Compound  Symmetry  System  Theory  Remark  Result
Ca3Ta3WN7Cl  R3m, no. 160  two widely spaced dopants  DFT-r2SCAN  -  cell parameter a 6.332 angstrom; c-axis length 34.99 angstrom; shortest Cl–Cl distance 4.741 angstrom
Mn2Co3Ga  P-3m1, no. 164  -  DFT-PBEsol  -  cell parameter a 3.976 angstrom; c-axis length 9.762 angstrom
Ti5Cr  Cmmm, no. 65  -  MACE-MPA-0 (machine-learned potential)  -  Hill shear modulus 42.78 GPa; Young's modulus (Voigt–Reuss–Hill average) 115.3 GPa; ν_H 0.347; longitudinal wave speed c_L in a polycrystal 6.022 km/s; transverse wave speed c_T in a polycrystalline solid 2.912 km/s; Debye temperature from elastic constants 386.9 K
Pd3B  Pnma  -  AM05  -  DOS within ~0.4 eV of E_F 0.401 states/eV per atom
MoSeTe  Pnnm, no. 58  2D slab, 3-layer slab  HSEsol  -  theoretical band gap 1.43 eV
KMnVF6  P312, no. 149  -  DFT-PBEsol  -  highest spin moment of any atom 4.319 μ_B
LiMnSb  P4/nmm  S substituting for Sb, 1 in 8  DFT-r2SCAN  -  substitution energy -0.51 eV
SrRh3Zn2  P6/mmm, no. 191  -  r2SCAN+SOC  -  DOS within ~0.4 eV of E_F 0.940 states/eV per atom
Fe2Al  -  slab model of the (0001) surface, thickness ≈ 10 Å, indexed as {111} in the underlying cubic cell, Co substituted for the outermost Fe  DFT-r2SCAN  -  magnetic moment 1.49 μB per atom
NiCuAl3(11-20)  R3m, no. 160  t_film = 8.3 Å  DFT-PBEsol  -  workfunction 4.31 eV
Mn2Fe5Ni7  P4/mmm  Ag substituting for Ni (site 2 of 4), 14.3% Ag  optB88-vdW  -  DOS within ~0.4 eV of E_F 1.027 states/eV per atom; spin polarization ratio near the Fermi energy -3.99 %; highest spin moment of any atom 2.597 μ_B
ScIrAl2  -  slab model of the (001) surface, around 14 Å in thickness, indices relative to the ordered structure's axes, outermost Al exchanged for Ga  OFR2  -  theoretical band gap 0.00 eV
ScGa2CrO6  R3, no. 146  -  DFT-HSE06  -  theoretical band gap 4.66 eV
Zr2TiC2  C2/m, no. 12  neutral missing Ti atom, 30-atom supercell, elemental reference states  DFT-PBEsol  -  defect formation enthalpy ΔH_f 4.85 eV
delafossite silver aluminum oxide(10-10)  R-3m, no. 166  t_film = 6.7 Å  DFT-PBEsol  -  workfunction 5.42 eV
BaSnNb2O8  P-1  neutral Nb vacancy, 36-atom cell  BLYP  -  theoretical energy gap between occupied and unoccupied states 0.639 eV
HfTi7N4(010)  Imm2, no. 44  t_film = 10.4 Å  HISS  -  theoretical band gap 0.00 eV
SrNiCu2  R-3m, no. 166  -  DFT-r2SCAN  -  DOS within ~0.2 eV of E_F 0.470 states/eV per atom; mean magnitude of the group velocity on the Fermi surface 5.168 10⁵ m/s
Ti2Ir2SiGe  P-6m2, no. 187  -  vdW-DF-cx  doubtful: the cell and its end members may not have kept one structure  ΔE_mix vs. P-6m2 TiIrGe and P-6m2 TiIrSi 7.245 meV/atom
HfZr3Ti4As4  Amm2, no. 38  -  DFT-r2SCAN  -  DOS within ~0.4 eV of E_F 0.546 states/eV per atom; Hill shear modulus 76.62 GPa; Young's modulus (Voigt–Reuss–Hill average) 195.7 GPa; ΔE_mix vs. I4/mmm ZrTiAs and I4/mmm HfTiAs 0.708 meV/atom; ν_H 0.277; longitudinal wave speed c_L in a polycrystal 5.785 km/s
Ba2VN3  Cmce  Ge substituting for N (site 2 of 3), 1 in 12  MS2  -  theoretical largest E_g near the Fermi energy 0.546 eV; theoretical energy gap between occupied and unoccupied states 0.000 eV
NbO  Pm-3m  -  PBEsol+DMFT  -  max. long-lived d moment (PM state) 0.113 μ_B; largest instantaneous d-electron local moment 1.579 μ_B
NbSnS3Se  P3m1, no. 156  -  HSE06+D3(BJ)  -  DOS within ~0.4 eV of E_F 0.285 states/eV per atom
Ag2MnGeS4  I-4, no. 82  neutral missing Mn atom, 32-atom supercell  DFT-PBEsol  doubtful: the moment doesn't fit the electron count, so bands are partly filled on this k-mesh  total spin moment m_s of the cell 3.776 μ_B; highest spin moment of any atom 3.860 μ_B
MnCoB2  Pmc21  (010) surface, 11.9 Å film  DFT-r2SCAN  -  surface formation energy 2.14 J m-2
Sr2PdIn2Sn4  I4/mmm  -  DFT-PBEsol  -  elastic modulus C33 72.32 GPa; elastic modulus C44 8.86 GPa; ν_H 0.408; longitudinal wave speed c_L in a polycrystal 3.116 km/s; transverse wave speed c_T in a polycrystalline solid 1.230 km/s; Debye temperature from elastic constants 139.3 K
Ba3Bi2S8  P-3m1  -  DFT-HSE06  -  average volume per atom 30.0 Å³ per atom
Sr3Mg3Ga8  C2/m, no. 12  neutral missing Sr atom (site 1 of 2), 28-atom supercell, elemental reference states  DFT-HSE06  doubtful: it includes the strain energy of another functional's geometry  defect formation enthalpy ΔH_f 2.79 eV
Rb2ZnGe(010)  Cmcm, no. 63  t_film = 15.7 Å  DFT-PBEsol  -  workfunction 2.48 eV
HfTaNb6  Amm2, no. 38  -  r2SCAN+rVV10  -  DOS within ~0.4 eV of E_F 1.306 states/eV per atom
TaCu2Al  P4/mmm, no. 123  -  optB88-vdW  -  DOS within ~0.2 eV of E_F 0.489 states/eV per atom; mean magnitude of the group velocity on the Fermi surface 5.890 10⁵ m/s
IrPt3Sb8  R-3  (0001) surface, 7.5 Å film  DFT-HSE06  -  theoretical band gap 0.00 eV